According to HSE06 on r²SCAN geometries, a Zn atom (bonded to 5 O; 2.60 Å from the defect) at interstitial H (charge +1; as a hydroxyl; nearest metals Zn at 2.4 Å, Zn at 2.5 Å, Zn at 2.6 Å, Zn at 2.8 Å and Zn at 2.8 Å) in amorphous gallium zinc oxide with an atomic Ga:Zn ratio of 1:5 (remark: such values missed their lab check; a learned potential made the glass) has a quadrupole coupling C_Q of ⁶⁷Zn of 15.8 MHz.
At the LAK on r²SCAN geometries level, a Zn atom (bonded to 3 O; to 4 O without the defect; 2.57 Å from the defect) at an O vacancy (charge 0; the missing O was bonded to 1 Ga and 3 Zn; nearest metals Zn at 1.4 Å, Ga at 1.6 Å, Zn at 2.4 Å, Zn at 2.6 Å and Zn at 3.3 Å) in non-crystalline In–Ga–Zn oxide with [In]:[Ga]:[Zn] = 1:3:6 (remark: such values missed their lab check; a learned potential made the glass; includes a lasting rearrangement of the glass) shows a quadrupole coupling C_Q of ⁶⁷Zn of 37.6 MHz.
According to r²SCAN, a Zn atom (bonded to 4 O; 3.77 Å from the defect) (the higher in coupling of 2 such) at an O vacancy with one H 3.8 Å away (charge -1; as H on metal; the missing O was bonded to 2 Ga and 1 Zn; the metals nearest to the vacant site are Zn at 1.7 Å, Ga at 1.8 Å, Zn at 2.1 Å, Zn at 2.4 Å and Zn at 2.8 Å) in amorphous gallium zinc oxide with an atomic Ga:Zn ratio of 1:2 (remark: such values missed their lab check; a learned potential made the glass; metals trap two of the electrons, and in HSE06 such forms are almost never as stable as charge +1) has a quadrupole coupling C_Q of ⁶⁷Zn of 35.9 MHz and a field-gradient asymmetry η of 0.60.
At the LAK on r²SCAN geometries level, a Zn atom (bonded to 4 O; 3.07 Å from the defect) at interstitial H (charge +1; as a hydroxyl; nearest metals Zn at 2.3 Å, Zn at 2.4 Å, Zn at 2.5 Å, Zn at 2.6 Å and Zn at 3.1 Å) in amorphous indium zinc oxide with an atomic In:Zn ratio of 1:5 (remark: such values missed their lab check; a learned potential made the glass) shows a quadrupole coupling C_Q of ⁶⁷Zn of 10.2 MHz.
According to LAK on r²SCAN geometries, a Zn atom (bonded to 3 O; 2.98 Å from the defect) at an O vacancy (charge +2; the missing O was bonded to 2 Ga and 1 Zn; nearest metals Ga at 3.0 Å, Zn at 3.0 Å, Ga at 3.0 Å, Ga at 3.0 Å and Ga at 3.7 Å) in amorphous gallium zinc oxide with an atomic Ga:Zn ratio of 1:1 (remark: such values missed their lab check; a learned potential made the glass; includes a lasting rearrangement of the glass) has a quadrupole coupling C_Q of ⁶⁷Zn of 45.1 MHz.
At the HSE06 on r²SCAN geometries level, a Zn atom (bonded to 4 O; 3.43 Å from the defect) at interstitial H (charge -1; as a hydroxyl; nearest metals Zn at 2.3 Å, In at 2.5 Å, Zn at 2.6 Å, In at 2.8 Å and In at 2.8 Å) in non-crystalline In–Ga–Zn oxide with [In]:[Ga]:[Zn] = 2:1:3 (remark: such values missed their lab check; a learned potential made the glass; it may ionize in a larger cell; metals trap two of the electrons, and in HSE06 such forms are almost never as stable as charge +1) shows a quadrupole coupling C_Q of ⁶⁷Zn of 12.8 MHz.
According to LAK on r²SCAN geometries, a Zn atom (bonded to 5 O; 3.60 Å from the defect) at interstitial H (charge +1; as a hydroxyl; nearest metals Zn at 2.5 Å, Zn at 2.5 Å, Zn at 2.7 Å, Zn at 2.7 Å and In at 2.8 Å) in amorphous indium zinc oxide with an atomic In:Zn ratio of 1:2 (remark: such values missed their lab check; a learned potential made the glass) has a quadrupole coupling C_Q of ⁶⁷Zn of -13.5 MHz.
At the r²SCAN level, a Zn atom (bonded to 4 O; 2.77 Å from the defect) at an O vacancy (charge 0; the missing O was bonded to 2 Ga and 2 Zn; nearest metals Ga at 1.6 Å, Ga at 1.8 Å, Zn at 2.5 Å, Zn at 2.6 Å and Zn at 2.8 Å) in amorphous gallium zinc oxide with an atomic Ga:Zn ratio of 2:1 (remark: such values missed their lab check; a learned potential made the glass) shows a quadrupole coupling C_Q of ⁶⁷Zn of 23.3 MHz and a field-gradient asymmetry η of 0.50.
At the r²SCAN level, a Zn atom (bonded to 4 O; 2.81 Å from the defect) at an O vacancy (charge 0; the missing O was bonded to 3 Ga; nearest metals Ga at 1.6 Å, Ga at 1.7 Å, Ga at 2.1 Å, Zn at 2.8 Å and Ga at 3.0 Å) in amorphous gallium zinc oxide with an atomic Ga:Zn ratio of 5:1 (remark: such values missed their lab check; a learned potential made the glass) shows a quadrupole coupling C_Q of ⁶⁷Zn of 17.3 MHz and a field-gradient asymmetry η of 0.72.
According to LAK on r²SCAN geometries, a Zn atom (bonded to 3 O and 1 H; to 4 O without the defect; 1.78 Å from the defect) at an O vacancy holding two H (charge 0; as two H on metals; the missing O was bonded to 1 In, 1 Ga and 1 Zn; nearest metals Ga at 1.7 Å, Zn at 2.1 Å, In at 2.2 Å, Zn at 3.4 Å and Ga at 3.5 Å) in non-crystalline In–Ga–Zn oxide with [In]:[Ga]:[Zn] = 2:1:2 (remark: such values missed their lab check; a learned potential made the glass) has a quadrupole coupling C_Q of ⁶⁷Zn of -29.6 MHz.
According to LAK on r²SCAN geometries, a Zn atom (bonded to 4 O at 1.90 to 2.07 Å) in non-crystalline In–Ga–Zn oxide with [In]:[Ga]:[Zn] = 5:1:6 (quenched structure 7, no defects) (remark: such values missed their lab check; a learned potential made the glass) has a quadrupole coupling C_Q of ⁶⁷Zn of 33.5 MHz.
According to r²SCAN, a Zn atom (bonded to 4 O; 3.71 Å from the defect) at an O vacancy (charge +2; the missing O was bonded to 1 In and 3 Zn; nearest metals Zn at 2.4 Å, In at 2.4 Å, Zn at 2.5 Å, Zn at 2.7 Å and Zn at 2.9 Å) in amorphous indium zinc oxide with an atomic In:Zn ratio of 1:3 (remark: such values missed their lab check; a learned potential made the glass) has a quadrupole coupling C_Q of ⁶⁷Zn of 16.7 MHz and a field-gradient asymmetry η of 0.61.
At the r²SCAN with semicore states level, a Zn atom (bonded to 4 O at 1.91 to 2.01 Å) in amorphous In-Ga-Zn oxide (In:Ga:Zn = 1:1:2) (defect-free, quenched sample 8) (remark: such values missed their lab check; a learned potential made the glass) shows a quadrupole coupling C_Q of ⁶⁷Zn of 45.1 MHz.